DFT results

the gas-phase ligand exchange NbBr5 + Si2H6 → NbHBr4 + SiH3SiH2Br was studied in ωB97M-V//ωB97X-D3(BJ), where its Eckart tunneling correction factor for the highest transition state at 100 °C equals 1, its Eckart tunneling correction factor for the highest transition state at 200 °C equals 1, its Eckart tunneling correction factor for the highest transition state at 300 °C equals 1 and its Eckart tunneling correction factor for the highest transition state at 400 °C equals 1.